With r2SCAN, we obtain for HfO4Rb4 (P21/c) a modulus of rigidity of 13 GPa and an elastic modulus (E) of 34 GPa.
With r²SCAN+rVV10, we obtain for ZnGeBiAs (I212121) a modulus of rigidity of 29 GPa and an elastic modulus (E) of 73 GPa.
Calculations on Sr3Mg3Hg8 (Immm) with r2SCAN yield a modulus of rigidity of 16 GPa and an elastic modulus (E) of 44 GPa.
Calculations on B2C6Ca (Fmm2) with r2SCAN yield a modulus of rigidity of 89 GPa and an elastic modulus (E) of 220 GPa.